PBEsol+D3(BJ) gives Rb$_{2}$Mg$_{2}$SbBi (#99) a calculated smallest direct gap of 0.750 eV. PBEsol gives KRhO$_{2}$ (#164) a calculated smallest direct gap of 1.624 eV. HSE06 predicts that TiSnO$_{4}$ (#65) has a calculated smallest direct gap of 3.468 eV. HSE06 gives CsZn₄P₂As (P4/mmm, No. 123) a calculated smallest direct gap of 0.870 eV, a hole mass (harmonic mean over directions) of 0.326 m_e, a shear modulus (Hill average) of 24.09 GPa, a Young's modulus (Hill average) of 59.71 GPa, an elastic constant C11 of 103.0 GPa and an elastic constant C12 of 14.43 GPa. HSE06 predicts that ZrTi$_{2}$O$_{6}$ (#8) has a calculated smallest direct gap of 4.742 eV. r²SCAN predicts that Cs$_{5}$F$_{4}$Cl (#12) has a calculated smallest direct gap of 5.802 eV. GW (G₀W₀@HSE06) gives magnesium metasilicate (MgSiO$_{3}$) (#155) a calculated smallest direct gap of 8.928 eV. As measured, MgSiO3 (enstatite, Pbca) has a band gap of 8.8 eV (300 K, normal-incidence specular reflectance). TASK gives zinc hexafluorostannate (ZnSnF$_{6}$) (#148) (-3% biaxial strain in the (0001) plane) a calculated smallest direct gap of 6.019 eV.